Calculated properties

We ran HISS on LaGdGa$_{2}$Al$_{6}$ (space group Amm2, orthorhombic) and found that its volume per atom is 20 Å³ per atom.
When Na2TlBiIBr5 (space group P1) is calculated with PET-OMat-S (machine-learned potential), the volume per atom is 37 Å³ per atom.
When Y$_{4}$Ti$_{4}$Si$_{3}$Ge (space group I4mm, tetragonal) is calculated with r²SCAN, the volume per atom is 21 Å³ per atom.
We ran LDA on MnAu$_{2}$Ga (space group Fm$\bar{3}$m, cubic) and found that its volume per atom is 15 Å³ per atom.
When Mn$_{2}$AlPb (space group I4mm, tetragonal) is calculated with LDA, the volume per atom is 15 Å³ per atom.
When ScTaMo$_{4}$ (space group F$\bar{4}$3m, cubic) is calculated with HSE06, the volume per atom is 17 Å³ per atom.
We ran PBEsol on Na$_{2}$PtSe$_{2}$ (space group Cmc2$_{1}$, orthorhombic) (+1.2% uniaxial strain along [010]) and found that its volume per atom is 22 Å³ per atom.
We ran LDA on Mg2Zn2STe3 (space group Pmm2) (+2% uniaxial strain along [100]) and found that its volume per atom is 28 Å³ per atom.
We ran PBEsol on Mo$_{2}$WRu$_{3}$Ni$_{6}$ (space group C2/m, monoclinic) (-1.2% biaxial strain in the (001) plane) and found that its volume per atom is 12 Å³ per atom.
When Cd$_{3}$In$_{2}$GaP$_{3}$Se$_{3}$ (space group Cm, monoclinic) (+1.6% biaxial strain in the (010) plane) is calculated with r²SCAN, the volume per atom is 27 Å³ per atom.
We ran r²SCAN on CsNaOsO$_{4}$ (space group I$\bar{4}$, tetragonal) (-1.5% biaxial strain in the (100) plane) and found that its volume per atom is 23 Å³ per atom.
When MgZn3S2Te2 (space group C2) (-1.6% uniaxial strain along [100]) is calculated with PBEsol, the volume per atom is 24 Å³ per atom.
When Y$_{2}$Pt$_{3}$PdZn$_{2}$ (space group P3m1, trigonal) is calculated with AM05, the volume per atom is 18 Å³ per atom.
When YNiZn$_{4}$ (space group R3m, rhombohedral) is calculated with WC, the volume per atom is 15 Å³ per atom.
When NbTaC (space group P2$_{1}$/m, monoclinic) is calculated with r2SCAN+SOC, the volume per atom is 14 Å³ per atom.
When Pt$_{2}$B (space group Pnnm, orthorhombic) is calculated with r²SCAN, the volume per atom is 13 Å³ per atom.